Computed values

PBEsol on HSE06 geometries predicts that silver substituting for indium in bixbyite In2O3 (Ia-3) (charge +1, spin 1/2, on the In site with 6 O at a mean 2.18 Å, about Ci symmetry, nucleus: In with 6 O at 2.13 to 2.22 Å, 3.87 Å from the atom with the most spin, mean of 2 alike) (remark: the isotropic part lacks core polarization) has an indium-115 isotropic HFC constant of -30.9 MHz and a ¹¹⁵In dipolar hyperfine coupling T (A∥ = A_iso + 2T) of 2.67 MHz.
PBEsol on HSE06 geometries gives tungsten substituting for gallium in InGaZnO4 (P2/m) (Ga and Zn ordered in rows, charge +1, spin 1, about Cs symmetry, nucleus: In with 6 O at 2.15 to 2.26 Å, 3.7 Å from the atom with the most spin) (remark: the isotropic part lacks core polarization) an indium-115 isotropic HFC constant of 70.3 MHz and a ¹¹⁵In dipolar hyperfine coupling T (A∥ = A_iso + 2T) of 1.26 MHz.
DD-PBE0 on HSE06 geometries gives a defect pair of calcium substituting for gallium and indium substituting for gallium in monoclinic Ga2O3 (charge +1, spin 1, on the Ga site with 6 O at a mean 2.00 Å and the Ga site with 6 O at a mean 2.00 Å, about C1 symmetry, nucleus: In with 6 O at 2.07 to 2.22 Å, part of the defect, 3.76 Å from the atom with the most spin) (remark: the isotropic part lacks core polarization) an indium-115 isotropic HFC constant of -1.45 MHz and a ¹¹⁵In dipolar hyperfine coupling T (A∥ = A_iso + 2T) of 0.22 MHz.
HSE predicts that a defect pair of sulfur substituting for phosphorus and a missing phosphorus atom in zinc-blende InP (charge +1, spin 1/2, about C1 symmetry, nucleus: In with 3 P at 2.56 to 2.60 Å and 1 In at 3.22 Å, with the most spin) (remark: this charge is never the stable one; the isotropic part lacks core polarization) has an indium-115 isotropic HFC constant of 1870 MHz and a ¹¹⁵In dipolar hyperfine coupling T (A∥ = A_iso + 2T) of 87.6 MHz.
PBEsol on HSE06 geometries gives a defect pair of indium substituting for hafnium and a copper interstitial defect in baddeleyite-type HfO2 (charge +1, spin 1/2, about C1 symmetry, nucleus: In with 7 O at 2.11 to 2.38 Å and 1 Cu at 2.51 Å, part of the defect, 2.51 Å from the atom with the most spin) (remark: the isotropic part lacks core polarization) an indium-115 isotropic HFC constant of -24.0 MHz and a ¹¹⁵In dipolar hyperfine coupling T (A∥ = A_iso + 2T) of -0.44 MHz.
DD-PBE0 on HSE06 geometries gives a defect pair of a substitutional indium atom and a cobalt interstitial defect in diamond cubic Si (charge 0, spin 1, about C3v symmetry, nucleus: In with 4 Si at 2.47 to 2.59 Å and 1 Co at 2.57 Å, part of the defect, 2.57 Å from the atom with the most spin) (remark: the isotropic part lacks core polarization) an indium-115 isotropic HFC constant of -16.4 MHz and a ¹¹⁵In dipolar hyperfine coupling T (A∥ = A_iso + 2T) of -13.1 MHz.